PET-OMat-S (machine-learned potential) predicts that InGa$_{4}$Al$_{3}$Sb$_{8}$ [R3m] has a lowest optical phonon at the zone centre (negative if imaginary) of 22.67 cm⁻¹, a mean lattice thermal conductivity at 300 K of 9.987 W/(m K), a lattice thermal conductivity across the c axis at 300 K of 11.71 W/(m K), a lattice thermal conductivity along the c axis at 300 K of 6.548 W/(m K) and a mean lattice thermal conductivity at 300 K with a single isotope of each element of 10.11 W/(m K).
EAM (force field) gives FePt$_{2}$Ni [P4/mmm] (biaxially strained by +1% in the (001) plane) a lowest optical phonon at the zone centre (negative if imaginary) of 101.8 cm⁻¹.
HSE gives CdHgZn2S4 [R3m] a lowest optical phonon at the zone centre (negative if imaginary) of 30.05 cm⁻¹.
r²SCAN gives Cu$_{4}$TiTe$_{4}$ [I-42m] (uniaxial strain ε = -0.75% along [110]) a lowest optical phonon at the zone centre (negative if imaginary) of 63.57 cm⁻¹, a mean electronic relative permittivity of 11.90 and a long-wavelength refractive index (mean over directions) of 3.450.
GGA-PBEsol predicts that Ga$_{2}$S$_{2}$Te [I4$_{1}$md] (uniaxial strain ε = +3% along [100]) has a lowest optical phonon at the zone centre (negative if imaginary) of 43.88 cm⁻¹, a mean electronic relative permittivity of 6.731 and a long-wavelength refractive index (mean over directions) of 2.595.
r²SCAN gives beta-ZrMo$_{2}$O$_{8}$ (uniaxial strain ε = -1% along [100]) a lowest optical phonon at the zone centre (negative if imaginary) of 66.75 cm⁻¹, a mean electronic relative permittivity of 4.535 and a long-wavelength refractive index (mean over directions) of 2.130.
r²SCAN predicts that TaPt$_{5}$ [Cmmm] (at 2 GPa) has a lowest optical phonon at the zone centre (negative if imaginary) of 93.72 cm⁻¹.
PET-OMat-S (machine-learned potential) gives Li$_{2}$MgSnSe$_{2}$Te$_{2}$ [C2] a lowest optical phonon at the zone centre (negative if imaginary) of 52.70 cm⁻¹.
GGA-PBEsol gives Hf$_{3}$TaCN$_{3}$ [Immm] a lowest optical phonon at the zone centre (negative if imaginary) of 97.60 cm⁻¹, an electron-phonon coupling constant λ of 0.736 and an electrons' mean free path at 300 K of 5.255 nm.
PET-OMat-S (machine-learned potential) gives ZnSe [R3m] (-2% biaxial strain in the (0001) plane) a lowest optical phonon at the zone centre (negative if imaginary) of 42.48 cm⁻¹.
GGA-PBEsol predicts that ordered Rb$_{0.8}$Cs$_{0.2}$H [R-3m] has a lowest optical phonon at the zone centre (negative if imaginary) of 29.65 cm⁻¹, a mean electronic relative permittivity of 3.039, a long-wavelength refractive index (mean over directions) of 1.743 and a birefringence (extraordinary less ordinary index) of 0.000.
r²SCAN+rVV10 gives MoTeS$_{4}$ [P2/m] (+3% biaxial strain parallel to (100), zero out-of-plane strain) a lowest optical phonon at the zone centre (negative if imaginary) of 76.49 cm⁻¹.
HSE03 gives TaPd2Ni [P4/mmm] a lowest optical phonon at the zone centre (negative if imaginary) of 101.1 cm⁻¹.
GGA-PBEsol gives NaCaLaBr$_{6}$ [P3] a lowest optical phonon at the zone centre (negative if imaginary) of 46.81 cm⁻¹, a mean electronic relative permittivity of 4.283, a long-wavelength refractive index (mean over directions) of 2.070 and a birefringence (extraordinary less ordinary index) of 0.046.
r²SCAN+rVV10 gives HfPtS$_{2}$Se$_{2}$ [C2/m] a lowest optical phonon at the zone centre (negative if imaginary) of -69.82 cm⁻¹.
GGA-PBEsol predicts that ordered InP$_{0.4}$Sb$_{0.6}$ [I-4m2] has a lowest optical phonon at the zone centre (negative if imaginary) of 32.23 cm⁻¹, a mean lattice thermal conductivity at 300 K of 7.804 W/(m K), a lattice thermal conductivity across the c axis at 300 K of 8.931 W/(m K) and a mean lattice thermal conductivity at 300 K with a single isotope of each element of 7.830 W/(m K).